Ta$_6$Si$_5$ (Ibam, #72) was studied in DFT (r2SCAN), where its mean Bader basin volume (Ta) equals 14.6 Å³ and its mean Bader basin volume (Si) equals 16.5 Å³.

CaLaCr2O6 (Pmn21) was studied in r²SCAN+U, where its mean Bader basin volume (Ca) equals 11.4 Å³, its mean Bader basin volume (La) equals 16.7 Å³, its mean Bader basin volume (Cr) equals 7.0 Å³ and its mean Bader basin volume (O) equals 11.6 Å³.

Within DFT (r2SCAN), Cu$_3$SbS$_2$ (C2/m, #12) is found to have a mean Bader basin volume (Cu) of 13.6 Å³, a mean Bader basin volume (Sb) of 26.1 Å³ and a mean Bader basin volume (S) of 22.3 Å³.

Within DFT (r2SCAN), FrAmS$_2$O$_8$ (P$\bar{1}$, #2) is found to have a mean Bader basin volume (Fr) of 41.7 Å³, a mean Bader basin volume (Am) of 18.7 Å³, a mean Bader basin volume (S) of 3.6 Å³ and a mean Bader basin volume (O) of 17.9 Å³.

Within DFT (r2SCAN), ZnPdLa (P$\bar{6}$2m, #189) is found to have a mean Bader basin volume (La) of 22.3 Å³, a mean Bader basin volume (Pd) of 24.4 Å³ and a mean Bader basin volume (Zn) of 18.8 Å³.

Within DFT (r2SCAN), VNaN$_2$ (I$\bar{4}$2d, #122) is found to have a mean Bader basin volume (Na) of 9.1 Å³, a mean Bader basin volume (V) of 8.2 Å³ and a mean Bader basin volume (N) of 18.3 Å³.

GaCuHf$_4$C$_2$ (P$\bar{6}$m2, #187) was studied in DFT (r2SCAN), where its mean Bader basin volume (Hf) equals 13.5 Å³, its mean Bader basin volume (Cu) equals 20.8 Å³, its mean Bader basin volume (Ga) equals 23.6 Å³ and its mean Bader basin volume (C) equals 13.8 Å³.

Ga2MoO6 (P42/mnm) was studied in DFT (r2SCAN), where its mean Bader basin volume (Ga) equals 6.9 Å³, its mean Bader basin volume (Mo) equals 8.3 Å³ and its mean Bader basin volume (O) equals 11.8 Å³.